ScZr8, (001) film, about 9 Å thick
functional: r²SCAN
D(E) averaged from about 0.2 eV below to about 0.2 eV above EF: 1.344 states/eV per atom

Y₅N [#166]
functional: v2-sregTM
D(E) averaged from about 0.2 eV below to about 0.2 eV above EF: 1.075 states/eV per atom

Mo₂Si₃C₅ [#44]
functional: PBEsol
D(E) averaged from about 0.2 eV below to about 0.2 eV above EF: 0.454 states/eV per atom

IrRu₂O₆, (0001)-oriented slab, ~8 Å slab cut parallel to {111} of the cubic parent structure, with Se occupying the outermost O sites
functional: rVV10
D(E) averaged from about 0.2 eV below to about 0.2 eV above EF: 0.511 states/eV per atom
spin polarization near the Fermi level: -70.46 %
maximum local spin moment: 1.228 μB

In₂Au₂La(100) slab [#139], 8.7 Å thick film
functional: SOGGA
D(E) averaged from about 0.2 eV below to about 0.2 eV above EF: 0.583 states/eV per atom

In₃MgBa, (100)-oriented slab, with a thickness of about 7 Å
functional: PBEsol
D(E) averaged from about 0.2 eV below to about 0.2 eV above EF: 0.826 states/eV per atom

PdSc₆Si₂(101̄0) slab [#189], 12.6 Å thick film
functional: HSE06
D(E) averaged from about 0.2 eV below to about 0.2 eV above EF: 0.839 states/eV per atom

Sc₈Y(110) slab [#139], 13.8 Å thick film
functional: PBEsol
D(E) averaged from about 0.2 eV below to about 0.2 eV above EF: 2.322 states/eV per atom

Rh₂Mo(100) slab [#62], 9.4 Å thick film
functional: LDA
D(E) averaged from about 0.2 eV below to about 0.2 eV above EF: 1.048 states/eV per atom

NbTa₄C₄(001) slab [#87], 8.9 Å thick film
functional: PBEsol
remark: doubtful
D(E) averaged from about 0.2 eV below to about 0.2 eV above EF: 0.418 states/eV per atom

CuPdV₃(110) slab [#107], 6.4 Å thick film
functional: r²SCAN
D(E) averaged from about 0.2 eV below to about 0.2 eV above EF: 0.998 states/eV per atom

AuPt₃(110) slab [#123], 7.9 Å thick film
functional: HSE06
D(E) averaged from about 0.2 eV below to about 0.2 eV above EF: 0.582 states/eV per atom

Zn₂Fe(110) slab [#139], 5.5 Å thick film
functional: LDA
D(E) averaged from about 0.2 eV below to about 0.2 eV above EF: 0.785 states/eV per atom
maximum local spin moment: 2.617 μB

Ca₇Ba₂(101̄0) slab [#162], 11.9 Å thick film
functional: r²SCAN
D(E) averaged from about 0.2 eV below to about 0.2 eV above EF: 1.472 states/eV per atom

In₂AgNi₂, (112̄0)-oriented slab, with a thickness of about 9 Å
functional: HSE06
D(E) averaged from about 0.2 eV below to about 0.2 eV above EF: 0.438 states/eV per atom

Sn₈AgAu₆(0001) slab [#148], 12.5 Å thick film
functional: PBEsol
D(E) averaged from about 0.2 eV below to about 0.2 eV above EF: 0.430 states/eV per atom

Ru2Rh [P-3m1], (10-11) surface, 9.2 Å film
functional: LDA
D(E) averaged from about 0.2 eV below to about 0.2 eV above EF: 1.407 states/eV per atom

Ca₄Sr₈Ba, (100)-oriented slab, approximately 7 Å thick, indexed in the ordered unit cell, with Na on the outermost Ca sites
functional: HISS
remark: doubtful
D(E) averaged from about 0.2 eV below to about 0.2 eV above EF: 0.903 states/eV per atom

Mg3Ir2Ag, (110) film, about 11 Å thick (on the ordered crystal's own axes), with Au for the outermost Ag
functional: r²SCAN
D(E) averaged from about 0.2 eV below to about 0.2 eV above EF: 0.383 states/eV per atom

Ni₂TaMg(110) slab [#123], 4.3 Å thick film
functional: r²SCAN
D(E) averaged from about 0.2 eV below to about 0.2 eV above EF: 0.744 states/eV per atom

PdTiP, (001)-oriented slab, approximately 11 Å thick, indexed in the ordered unit cell, with V on the outermost Ti sites
functional: SOGGA
D(E) averaged from about 0.2 eV below to about 0.2 eV above EF: 0.818 states/eV per atom
spin polarization near the Fermi level: 2.43 %
maximum local spin moment: 1.706 μB

PtBa₆As₂(010) slab [#12], 9.2 Å thick film
functional: rMS-RPBEl
D(E) averaged from about 0.2 eV below to about 0.2 eV above EF: 0.670 states/eV per atom

Mo₂WTa [#71]
functional: HSE12s
D(E) averaged from about 0.2 eV below to about 0.2 eV above EF: 0.339 states/eV per atom
⟨vF⟩: 8.544 10⁵ m/s

Ni₂Ti₁₃(110) slab [#2], 8.3 Å thick film
functional: r²SCAN
D(E) averaged from about 0.2 eV below to about 0.2 eV above EF: 1.222 states/eV per atom